First-principles data

- Ca3ZnN2O (P4/mmm, no. 123): GGA-PBEsol elastic Debye temperature 523.7 K
- zirconium disulfide (C2/m, no. 12): r2SCAN+D3(BJ) highest zone-centre vibration of the computed cell 353.9 cm⁻¹
- TiInSeS (R3m, no. 160): GGA-PBEsol elastic Debye temperature 219.1 K
- FeMn3PtNi4 (Imm2, no. 44): MACE-MPA-0 (machine-learned potential) (remark: not the ground state) energy of formation -0.1 eV per atom
- InAl2N3 (Cc, no. 9), on the lattice of GaAl2N3: WC calculated band gap 2.7 eV
- Pb2CuZnO4 (P4/mmm, no. 123): HSE calculated band gap 0.0 eV
- CaNiZn (Imma, no. 74): PET-OMat-S (machine-learned potential) lowest optical phonon at the zone centre (negative if imaginary) 61.40 cm⁻¹
- SrNiSi (P4/nmm, no. 129), +1% biaxial strain in the (001) plane: GGA-PBEsol volume 23 Å³ per atom
- InGaO3 (Pcca), on the lattice of BiGaO3: r2SCAN+D3(BJ)-ATM lowest optical phonon at the zone centre (negative if imaginary) -92.26 cm⁻¹, mean electronic relative permittivity 4.512, long-wavelength refractive index (mean over directions) 2.124
- LuInTe2 (R3m): GGA-PBEsol (remark: without LO-TO splitting) top optical phonon 142 cm⁻¹
- GaAlBN3 (Imm2, no. 44): HSE calculated smallest direct gap 4.689 eV
- Zn2STe (P3m1, no. 156), +1.2% biaxial strain in the (11-20) plane: HSE calculated smallest direct gap 1.033 eV, energy relative to the unstrained cell 2.374 meV/atom, mean in-plane stress, positive in tension 1.293 GPa